Calculated properties

monoclinic Tl3CeU2Se6 (thallium cerium uranium selenide) (space group #12)
functional: r2SCAN+rVV10
effective hole mass parallel to a: 1.5 m_e
hole eff. mass (b direction): 3.5 m_e

RbScCl4 (space group Pbcn)
functional: r2SCAN+rVV10
effective hole mass parallel to a: 3.0 m_e
effective hole mass along the crystallographic c axis: 7.0 m_e

CaAg2InCl8 (space group P2/m)
functional: r2SCAN+rVV10
hole eff. mass (b direction): 2.5 m_e
hole mass 5° off [101]: 5.2 m_e

triclinic CuMn2(PO4)3 (space group #2)
functional: r2SCAN+U
hole effective mass mh* at 19° from the b* axis: 16 m_e
hole mass 17° off [1−1−1]: 33 m_e